{"formula": "MnPtCd", "sg": "Imm2", "xc": "r2SCAN", "net spin moment [μB per atom]": 1.4}
{"formula": "MgIn₂S₄ (magnesium thioindate)", "sg": "Pnma", "xc": "r²SCAN+rVV10", "net spin moment [μB per atom]": 0.0}
{"formula": "La₆Sc₄Al₅SiO₂₃N", "sg": "C2", "xc": "HSE06", "net spin moment [μB per atom]": 0.0}
{"formula": "Y₈Zr₄Co₅Al", "sg": "Immm", "xc": "r2SCAN", "net spin moment [μB per atom]": 0.0}
{"formula": "PbMnO₄", "sg": "Pbcn", "xc": "r²SCAN+U", "remark": "the magnetic order is undecided", "net spin moment [μB per atom]": 0.5}
{"formula": "Rb₇BaSbTe₃", "sg": "Immm", "xc": "r²SCAN+rVV10", "net spin moment [μB per atom]": 0.0}
{"formula": "HgSn2Ge12As2", "sg": "P-3m1", "xc": "r²SCAN+rVV10", "net spin moment [μB per atom]": 0.0}
{"formula": "Sr₆Yb₂As₂Te₅", "sg": "R3̄m", "xc": "r²SCAN+rVV10", "net spin moment [μB per atom]": 0.0}